LAK on r²SCAN geometries predicts that an O atom (bonded to 2 In and 2 Zn; 3.88 Å from the defect) at interstitial H (charge -1; as a hydroxyl; nearest metals In at 2.5 Å, In at 2.5 Å, In at 2.8 Å, Zn at 2.8 Å and In at 3.0 Å) in amorphous InGaZnO4 (cooled at 270 K/ps) (remark: such values missed their lab check; a learned potential made the glass; metals trap two of the electrons, and in HSE06 such forms are almost never as stable as charge +1) has a ¹⁷O NMR quadrupolar coupling parameter C_Q of 3.28 MHz.